First-principles data

crystal	space group	case	method	remark	result
LiPt2Cu3	Pmmm	(113) surface	DFT (r2SCAN)	on (113), with the saddle 0.09 eV below the gas	dissociative adsorption barrier of gas-phase H₂O (r2SCAN) 0.00 eV
Bi1 In1 O6 Sn4 Zn6(100) slab	Cm	-	DFT (r2SCAN)	on the second side of (100), next to Sn	dissociative adsorption barrier of gas-phase H₂O (r2SCAN) 0.99 eV; H₂O dissociation barrier relative to the adsorbed molecule at the r2SCAN level 1.15 eV; ETS(H₂O dissociation, r²SCAN) 0.99 eV; r2SCAN dissociative adsorption energy of H₂O (adjacent fragments) 0.61 eV
Au1 Ru1 Ta2(001) slab	P4/nmm	-	DFT (r2SCAN)	on (001), next to Au	dissociative adsorption barrier of gas-phase H₂O (r2SCAN) 1.28 eV; H₂O dissociation barrier relative to the adsorbed molecule at the r2SCAN level 1.52 eV; ETS(H₂O dissociation, r²SCAN) 1.28 eV; r2SCAN dissociative adsorption energy of H₂O (adjacent fragments) 0.80 eV
Mg1 N1 Ti2(0001) slab	P3̄m1	-	DFT (r2SCAN)	on (0001), nearest to Mg	dissociative adsorption barrier of gas-phase H₂O (r2SCAN) 0.15 eV; H₂O dissociation barrier relative to the adsorbed molecule at the r2SCAN level 0.54 eV; ETS(H₂O dissociation, r²SCAN) 0.15 eV
Si1 W2(211) slab	I4/mcm	-	DFT (r2SCAN)	on (211), with the saddle 0.54 eV below the gas	dissociative adsorption barrier of gas-phase H₂O (r2SCAN) 0.00 eV
Ac2Pd5Au	P4/mmm	(112) surface	DFT (r2SCAN)	on (112), with the saddle 0.45 eV below the gas	dissociative adsorption barrier of gas-phase H₂O (r2SCAN) 0.00 eV
As5 S1 Th3(302̄) slab	P2₁/c	-	DFT (r2SCAN)	on (30−2), with the saddle 0.81 eV below the gas	dissociative adsorption barrier of gas-phase H₂O (r2SCAN) 0.00 eV
Ni1 Sb1 Si4 Te1 Zr2(010) slab	Cmmm	-	DFT (r2SCAN)	on (010), O next to Zr, H to Sb	dissociative adsorption barrier of gas-phase H₂O (r2SCAN) 1.18 eV; H₂O dissociation barrier relative to the adsorbed molecule at the r2SCAN level 1.34 eV; ETS(H₂O dissociation, r²SCAN) 1.18 eV; r2SCAN dissociative adsorption energy of H₂O (adjacent fragments) 0.79 eV
N8 Nb1 Ti7(100) slab	Fm3̄m	-	DFT (r2SCAN)	on the TiN side of (100), with the saddle 0.35 eV below the gas	dissociative adsorption barrier of gas-phase H₂O (r2SCAN) 0.00 eV
Cu5 Li1 O12 Pt6(013) slab	P2/m	-	DFT (r2SCAN)	on (013), with the saddle 1.15 eV below the gas	dissociative adsorption barrier of gas-phase H₂O (r2SCAN) 0.00 eV
Ti2HgC	P-3m1	(0001) surface	DFT (r2SCAN)	on (0001), next to Hg	dissociative adsorption barrier of gas-phase H₂O (r2SCAN) 1.26 eV; H₂O dissociation barrier relative to the adsorbed molecule at the r2SCAN level 1.51 eV; ETS(H₂O dissociation, r²SCAN) 1.26 eV; r2SCAN dissociative adsorption energy of H₂O (adjacent fragments) 0.49 eV
B20 manganese silicide(100) slab	-	-	DFT (r2SCAN)	on (100), O next to Mn, H to Mn and Si	dissociative adsorption barrier of gas-phase H₂O (r2SCAN) 0.33 eV; H₂O dissociation barrier relative to the adsorbed molecule at the r2SCAN level 1.02 eV; ETS(H₂O dissociation, r²SCAN) 0.33 eV
Al17 Co6 Fe2 Ge3(100) slab	Amm2	-	DFT (r2SCAN)	on the second side of (100), with the saddle 0.56 eV below the gas	dissociative adsorption barrier of gas-phase H₂O (r2SCAN) 0.00 eV
Ir1 Ru3(0001) slab	R3̄m	-	DFT (r2SCAN)	on (0001), next to Ir	dissociative adsorption barrier of gas-phase H₂O (r2SCAN) 0.55 eV; H₂O dissociation barrier relative to the adsorbed molecule at the r2SCAN level 0.93 eV; ETS(H₂O dissociation, r²SCAN) 0.55 eV; r2SCAN dissociative adsorption energy of H₂O (adjacent fragments) 0.05 eV
Ta2W4PdAu	Pmma	(001) surface	DFT (r2SCAN)	on (001), O next to Au and Pd, H to Au	dissociative adsorption barrier of gas-phase H₂O (r2SCAN) 0.82 eV; H₂O dissociation barrier relative to the adsorbed molecule at the r2SCAN level 1.23 eV; ETS(H₂O dissociation, r²SCAN) 0.82 eV
P1 Ru2 S3(001) slab	P2₁	-	DFT (r2SCAN)	on (001), O next to Ru, H to S	dissociative adsorption barrier of gas-phase H₂O (r2SCAN) 0.41 eV; H₂O dissociation barrier relative to the adsorbed molecule at the r2SCAN level 1.19 eV; ETS(H₂O dissociation, r²SCAN) 0.41 eV; r2SCAN dissociative adsorption energy of H₂O (adjacent fragments) 0.38 eV